First-principles data

crystal  symmetry  system  method  energy in RPBE above the lower structure in its try's report [meV per atom]
beryllium aluminate (BeAl₂O₄)  Fd3̄m  compare: structure  RPBE against the same structure relaxed again  53